With binary-encounter-Bethe (BEB) theory on G0W0 levels//ωB97X-D3(BJ), we obtain for gaseous BMe2(OtBu) (name: (tert-butoxy)dimethylborane) (remark: this method missed its lab check) a maximum total electron-impact ionization cross section of 21.5 Å².
Calculations on gaseous GaCl2(dmp) (name: dichloro(3-dimethylaminopropyl)gallium) with binary-encounter-Bethe (BEB) theory on G0W0 levels//ωB97X-D3(BJ) (remark: this method missed its lab check) yield a maximum total electron-impact ionization cross section of 25.8 Å².
With binary-encounter-Bethe (BEB) theory on Hartree-Fock orbitals with an ωB97M-V threshold, we obtain for gaseous CFBr2 (name: dibromofluoromethyl radical) (remark: this method missed its lab check) a maximum total electron-impact ionization cross section of 9.85 Å².
With binary-encounter-Bethe (BEB) theory on G0W0 levels//ωB97X-D3(BJ), we obtain for gaseous TeH(SH) (name: hydrido(sulfanyl)tellurium) (remark: this method missed its lab check) a maximum total electron-impact ionization cross section of 10.5 Å².
With binary-encounter-Bethe (BEB) theory on G0W0 levels//ωB97X-D3(BJ), we obtain for gaseous SbH2(tBu) (name: (tert-butyl)dihydridoantimony) (remark: this method missed its lab check) a maximum total electron-impact ionization cross section of 17.6 Å².
With binary-encounter-Bethe (BEB) theory on G0W0 levels//ωB97X-D3(BJ), we obtain for gaseous HfEtCl3 (name: trichloro(ethyl)hafnium) (remark: not checked against measurements) a maximum total electron-impact ionization cross section of 20.3 Å² and an incident electron energy at maximum ionization cross section of 70 eV.
Calculations on gaseous GaMeF2 (name: difluoro(methyl)gallium) with binary-encounter-Bethe (BEB) theory on G0W0 levels//ωB97X-D3(BJ) (remark: this method missed its lab check) yield a maximum total electron-impact ionization cross section of 8.06 Å².
With binary-encounter-Bethe (BEB) theory on G0W0 levels//ωB97X-D3(BJ), we obtain for gaseous TiClBr2 (name: dibromochlorotitanium) (remark: not checked against measurements) a maximum total electron-impact ionization cross section of 15.2 Å² and an incident electron energy at maximum ionization cross section of 66 eV.
Calculations on gaseous SbH2(SiMe3) (name: dihydrido(trimethylsilyl)antimony) with binary-encounter-Bethe (BEB) theory on Hartree-Fock orbitals with an ωB97M-V threshold (remark: this method missed its lab check) yield a maximum total electron-impact ionization cross section of 17.6 Å².
Calculations on gaseous AlF3(SMe2) (name: (dimethyl sulfide)trifluoroaluminium) with binary-encounter-Bethe (BEB) theory on G0W0 levels//ωB97X-D3(BJ) (remark: this method missed its lab check) yield a maximum total electron-impact ionization cross section of 14.7 Å².
With binary-encounter-Bethe (BEB) theory on Hartree-Fock orbitals with an ωB97M-V threshold, we obtain for gaseous Ge(OH)4 (name: tetrahydroxygermane) (remark: this method missed its lab check) a maximum total electron-impact ionization cross section of 9.46 Å².
Calculations on gaseous ZrCl4(NH3) (name: amminetetrachlorozirconium) with binary-encounter-Bethe (BEB) theory on G0W0 levels//ωB97X-D3(BJ) (remark: not checked against measurements) yield a maximum total electron-impact ionization cross section of 21.2 Å² and an incident electron energy at maximum ionization cross section of 70 eV.